Within r2SCAN, Sr2SnTiO6 (space group P4/mmm) (at 3 gigapascals) is found to have a calculated bandgap energy of 3.38 eV.
Within PBEsol, GaAlN2 (space group R3m) is found to have a mean atomic volume of 10.9 A^3/atom.
Within LDA, Sn2PtS4Se2 (space group P3m1) is found to have a mean atomic volume of 21.0 A^3/atom.
full-Heusler MnCo2Ge was studied in r2SCAN, where its D(E) averaged from about 0.2 eV below to about 0.2 eV above EF equals 0.313 states/eV per atom, its Fermi-surface average of vF equals 5.553 10⁵ m/s, its spin polarisation near the Fermi level equals 78.02 % and its largest atomic spin magnetic moment equals 3.255 μB. When it is measured, the ordered moment is 3.6 μB (L21, for Mn).
Within r2SCAN, wurtzite MgO is found to have an E_form of -2.86 eV atom⁻¹. Experiment gives MgO (Fm-3m) a formation enthalpy of -601.6 kJ/mol (298 K, microcrystal).
YGaAl2N4 (space group P3m1) was studied in LDA, where its electron effective mass equals 0.25 m₀.
Within MACE-MPA-0 (machine-learned potential), Ge7Si3 (space group R3m) (at 0.5 gigapascals) is found to have a mean atomic volume of 22.2 A^3/atom.
Within PBEsol, Zn2SbAsO7 (space group C2/m) (lattice parameters set to Zn2VAsO7 values) is found to have an electron effective mass of 0.28 m₀.
Ga4AlAs3Sb2 (space group Cm) (biaxial ε∥ = +0.8%, (001) plane) was studied in PBE, where its lattice constant a equals 14.02 Å, its lattice parameter b equals 4.233 Å, its cell length c equals 10.27 Å, its crystal density equals 4.875 g/cc, its mean nearest-neighbour distance equals 2.533 Å and its minimum first-shell coordination distance d_min of Al equals 2.508 Å.
Within MACE-MPA-0 (machine-learned potential), GaNbC2 (space group R3m) is found to have a compression modulus of 102 GPa.
Within r2SCAN, Cs2CdPbBr6 (space group P4/mmm) (-1.5% biaxial strain in the (100) plane) is found to have a mean atomic volume of 37.3 A^3/atom.
TiBiFe2O6 (space group R3) (at 9 gigapascals) was studied in PBE, where its net magnetic moment μ equals 0.00 Bohr magnetons per atom.